Calculated properties

Task: estimate the r2SCAN result for ScHf$_{4}$NbSi$_{4}$ (space group Pm, No. 6).
Answer: mass density 9.02 g/cc, decomposition energy (negative if stable) 35 meV/atom, cohesive energy per atom 6.27 eV/atom and density of states at the Fermi level 0.64 per eV per atom

Task: estimate the r2SCAN result for Ruddlesden-Popper Sr$_{2}$CoO$_{4}$.
Answer: mass density 5.54 g/cc, decomposition energy (negative if stable) 18 meV/atom, cohesive energy per atom 5.11 eV/atom and density of states at the Fermi level 0.27 per eV per atom

Q: What does r2SCAN give for MnFe6Ge6 (space group P6/mmm)?
A: The mass density is 7.76 g/cc, the decomposition energy (negative if stable) is 37 meV/atom, the cohesive energy per atom is 4.23 eV/atom and the density of states at the Fermi level is 0.40 per eV per atom.

Task: estimate the r2SCAN result for Ag$_{2}$ZnIn$_{2}$S$_{5}$ (space group Cm, No. 8).
Answer: mass density 4.75 g/cc, decomposition energy (negative if stable) 21 meV/atom and cohesive energy per atom 3.31 eV/atom